Calculated properties

## Al3P2As (P3m1, no. 156)
MACE-MPA-0 (machine-learned potential) results
remark: without LO-TO splitting
maximum zone-center phonon frequency (no LO-TO splitting): 430 cm-1

## CuSbF2Br2 (P4mm, no. 99)
LDA results
remark: doubtful; without LO-TO splitting
maximum zone-center phonon frequency (no LO-TO splitting): 367 cm-1